{"compound": "RuZnB4", "space_group": "Pmm2", "system": "(110) surface, 9.8 Å film", "method": "PBE", "average distance from each atom to its closest neighbor [Å]": 1.827, "film thickness t from the outermost nuclear positions [Å]": 8.100, "shortest nearest-neighbor distance [Å]": 1.622}
{"compound": "In₅P₂AsSb₂", "space_group": "#8", "system": "neutral point defect Va_In (next to 1 P and 3 Sb), 30-atom host supercell", "method": "PBEsol", "remark": "doubtful: the moment doesn't fit the electron count, so bands are partly filled on this k-mesh", "net spin magnetisation per cell [Bohr magnetons]": 0.778, "largest local spin magnetic moment μ_spin [Bohr magnetons]": 0.112}
{"compound": "monoclinic AlGaO₃ (100) surface", "space_group": "#12", "system": "11.8 Å thick", "method": "PBEsol", "conduction band minimum below the vacuum level [eV]": 3.9}
{"compound": "Al₄ZnCu", "space_group": "#97", "system": "point defect Ag_Cu, substituted fraction x = 1/4", "method": "PBE", "DOS within ~0.4 eV of EF [states/eV per atom]": 0.272}